DFT results

At the hybrid DFT (HSE06) level, AlSnCu (No. 46) shows a volume of 17.6 Å³/atom.
According to DFT (PBEsol), Hf2GaC (R-3m) has a volume of 15.8 Å³/atom.